Simulation summary

r2SCAN on HSE06 geometries gives Te on Si's site next to a vacancy of Si in diamond cubic Si in Fd-3m (charge 0, spin 1, about C3v symmetry, nucleus: Si with 4 Si at 2.36 Å, 3.95 Å from the atom with the most spin, mean of 3 alike) (remark: the ground state is unsure; the isotropic part lacks core polarization) an isotropic hyperfine interaction with the ²⁹Si nucleus of -9.40 MHz and an anisotropic ²⁹Si hyperfine constant b (A∥ = a + 2b) of -1.52 MHz.